First-principles data

zinc blende ZnS (space group F-43m), +1% biaxial strain in (111), no Poisson relaxation
functional: MS2
energy difference ΔE with respect to the unstrained lattice: 1.727 meV atom⁻¹
average in-plane stress (tensile positive): 1.815 GPa

rhombohedral Hf3RuN4 (space group R-3m)
functional: PBE
calculated density: 12.86 g/cm³
mean distance to the closest neighbouring atom: 2.223 Å
lattice parameter along the a axis: 3.259 Å
c: 29.18 Å
average distance from the Ru site to its 6 nearest neighbors: 2.157 Å

trigonal Ti2NbN3 (space group P-3m1)
functional: PET-OMat-S (machine-learned potential)
K0: 270 GPa

trigonal TaMoSe2Te2 (space group P3m1)
functional: r2SCAN+D3(BJ)
V/N: 23.8 Å³/atom

tetragonal IrNi3CuAl5 (space group P4mm)
functional: LDA
density of electronic states g(E) within roughly 0.2 eV on either side of the Fermi level: 0.303 states/eV per atom

monoclinic SnPSe3 (space group P2_1/c), uniaxial [100] strain of -3%
functional: PBE
remark: doubtful: the k-points may have missed a band edge, or a crossing of bands
effective mass of electrons: 0.63 mₑ

cubic Cu2AuSn (space group Fm-3m)
functional: LDA
density of electronic states g(E) within roughly 0.2 eV on either side of the Fermi level: 0.253 states/eV per atom
Fermi-surface average of vF: 11.33 10⁵ m/s

trigonal ordered Si0.5Sn0.5 (space group P3m1), biaxial ε∥ = -1%, (0001) plane
functional: SevenNet-l3i5 (machine-learned potential)
energy difference ΔE with respect to the unstrained lattice: 1.649 meV atom⁻¹
average in-plane stress (tensile positive): -0.962 GPa

ordered W0.5Mo0.5Te2, free-standing 2D crystal, +1.6% in-plane biaxial strain
functional: PBE
calculated band gap Eg: 0.95 eV

cubic V4Co7Ge6 (space group Im-3m)
functional: LDA
magnetic moment: 0.29 μ_B/atom

tetragonal Sr3CuFe2O6 (space group P4/mmm), biaxial ε∥ = -1.6%, (001) plane
functional: PBEsol
remark: doubtful
energy difference ΔE with respect to the unstrained lattice: 5.870 meV atom⁻¹

MnFe2Ni3 (space group Pmmm), +0.75% biaxial strain in the (100) plane
functional: PBEsol
magnetic moment: 1.39 μ_B/atom